Simulation summary

SiSe (Cmc21); G₀W₀@r²SCAN (with r²SCAN's spin-orbit coupling added); theoretical G0W0+SOC direct band gap: 1.45 eV; theoretical ΔE_g (direct minus fundamental, SOC-corrected G0W0): 0.09 eV
CsBiHgTe3 (Cmcm); G₀W₀@r²SCAN (with r²SCAN's spin-orbit coupling added); theoretical G0W0+SOC direct band gap: 0.80 eV; theoretical ΔE_g (direct minus fundamental, SOC-corrected G0W0): 0.09 eV
Cd5SeS4 (No. 160); G₀W₀@r²SCAN (with r²SCAN's spin-orbit coupling added); theoretical G0W0+SOC direct band gap: 1.89 eV; theoretical ΔE_g (direct minus fundamental, SOC-corrected G0W0): 0.00 eV
K2HfSe3 (No. 12); G₀W₀@r²SCAN (with r²SCAN's spin-orbit coupling added); theoretical G0W0+SOC direct band gap: 3.52 eV; theoretical ΔE_g (direct minus fundamental, SOC-corrected G0W0): 0.23 eV
Bi2Si3O9 (No. 176); G₀W₀@r²SCAN (with r²SCAN's spin-orbit coupling added); theoretical G0W0+SOC direct band gap: 5.83 eV; theoretical ΔE_g (direct minus fundamental, SOC-corrected G0W0): 0.00 eV
K2NaGaAs2 (No. 72); G₀W₀@r²SCAN (with r²SCAN's spin-orbit coupling added); theoretical G0W0+SOC direct band gap: 1.99 eV; theoretical ΔE_g (direct minus fundamental, SOC-corrected G0W0): 0.00 eV
Pb3GeO5 (No. 4); G₀W₀@r²SCAN (with r²SCAN's spin-orbit coupling added); theoretical G0W0+SOC direct band gap: 3.62 eV; theoretical ΔE_g (direct minus fundamental, SOC-corrected G0W0): 0.03 eV
BiInTeO6 (No. 163); G₀W₀@r²SCAN (with r²SCAN's spin-orbit coupling added); theoretical G0W0+SOC direct band gap: 3.84 eV; theoretical ΔE_g (direct minus fundamental, SOC-corrected G0W0): 0.33 eV
RbGe3As3 (No. 62); G₀W₀@r²SCAN (with r²SCAN's spin-orbit coupling added); theoretical G0W0+SOC direct band gap: 1.73 eV; theoretical ΔE_g (direct minus fundamental, SOC-corrected G0W0): 0.06 eV
AgBS2 (I-42d); G₀W₀@r²SCAN (with r²SCAN's spin-orbit coupling added); theoretical G0W0+SOC direct band gap: 3.33 eV; theoretical ΔE_g (direct minus fundamental, SOC-corrected G0W0): 0.17 eV
Sr2Ga2O5 (No. 46); G₀W₀@r²SCAN (with r²SCAN's spin-orbit coupling added); theoretical G0W0+SOC direct band gap: 4.16 eV; theoretical ΔE_g (direct minus fundamental, SOC-corrected G0W0): 0.00 eV
Li2Pb2S3 (No. 12); G₀W₀@r²SCAN (with r²SCAN's spin-orbit coupling added); theoretical G0W0+SOC direct band gap: 1.75 eV; theoretical ΔE_g (direct minus fundamental, SOC-corrected G0W0): 0.40 eV
AsN9 (No. 14); G₀W₀@r²SCAN (with r²SCAN's spin-orbit coupling added); theoretical G0W0+SOC direct band gap: 5.85 eV; theoretical ΔE_g (direct minus fundamental, SOC-corrected G0W0): 0.06 eV
tetragonal Sr2ZnMoO6; G₀W₀@r²SCAN (with r²SCAN's spin-orbit coupling added); theoretical G0W0+SOC direct band gap: 4.13 eV; theoretical ΔE_g (direct minus fundamental, SOC-corrected G0W0): 0.15 eV
Ag2In2GeSe6 (No. 9); G₀W₀@r²SCAN (with r²SCAN's spin-orbit coupling added); theoretical G0W0+SOC direct band gap: 1.49 eV; theoretical ΔE_g (direct minus fundamental, SOC-corrected G0W0): 0.00 eV
double perovskite Sr2ZnWO6 (No. 14); G₀W₀@r²SCAN (with r²SCAN's spin-orbit coupling added); theoretical G0W0+SOC direct band gap: 4.99 eV; theoretical ΔE_g (direct minus fundamental, SOC-corrected G0W0): 0.04 eV
MgCd2Te3 (No. 9); G₀W₀@r²SCAN (with r²SCAN's spin-orbit coupling added); theoretical G0W0+SOC direct band gap: 2.27 eV; theoretical ΔE_g (direct minus fundamental, SOC-corrected G0W0): 0.00 eV
Ga2AlN3 (No. 44); G₀W₀@r²SCAN (with r²SCAN's spin-orbit coupling added); theoretical G0W0+SOC direct band gap: 4.19 eV; theoretical ΔE_g (direct minus fundamental, SOC-corrected G0W0): 0.00 eV
CdZn3Te4 (No. 215); G₀W₀@r²SCAN (with r²SCAN's spin-orbit coupling added); theoretical G0W0+SOC direct band gap: 2.01 eV; theoretical ΔE_g (direct minus fundamental, SOC-corrected G0W0): 0.00 eV
K2(SH)I (No. 11); G₀W₀@r²SCAN (with r²SCAN's spin-orbit coupling added); theoretical G0W0+SOC direct band gap: 6.11 eV; theoretical ΔE_g (direct minus fundamental, SOC-corrected G0W0): 0.00 eV
Sr2PoO (P4/nmm); G₀W₀@r²SCAN (with r²SCAN's spin-orbit coupling added); theoretical G0W0+SOC direct band gap: 2.78 eV; theoretical ΔE_g (direct minus fundamental, SOC-corrected G0W0): 0.03 eV
Zr3SnO8 (I-42m); G₀W₀@r²SCAN (with r²SCAN's spin-orbit coupling added); theoretical G0W0+SOC direct band gap: 5.90 eV; theoretical ΔE_g (direct minus fundamental, SOC-corrected G0W0): 0.12 eV
YAsP4 (P21/m); G₀W₀@r²SCAN (with r²SCAN's spin-orbit coupling added); theoretical G0W0+SOC direct band gap: 1.28 eV; theoretical ΔE_g (direct minus fundamental, SOC-corrected G0W0): 0.46 eV
Cd2GeSiP4 (I-4); G₀W₀@r²SCAN (with r²SCAN's spin-orbit coupling added); theoretical G0W0+SOC direct band gap: 2.20 eV; theoretical ΔE_g (direct minus fundamental, SOC-corrected G0W0): 0.05 eV